DFT results

TaN (space group P-6m2, #187), WC prototype, fully relaxed shear in the (10-10)[-12-10] slip system by r2SCAN → Cauchy shear stress τ under 21% shear deformation 41.6 GPa, Cauchy shear stress τ under 24.5% shear deformation 44.3 GPa, Cauchy shear stress τ under 28% shear deformation 45.2 GPa, Cauchy shear stress τ under 31.5% shear deformation 43.8 GPa